When the ZrMoTe8 (100) surface in P422, #89 (19.4 Å film) is calculated with PBEsol, the nearest-neighbor distance averaged over all atoms is 2.832 Å, the vertical distance between the film's topmost and bottommost nuclei is 17.08 Å and the shortest interatomic contact is 2.801 Å.

In experiments on TaC (Fm-3m), the work function is 3.7 eV (vacuum work function). We ran r²SCAN on the TaC (110) surface in F-43m, #216 (5.1 Å film) and found that its WF is 3.97 eV.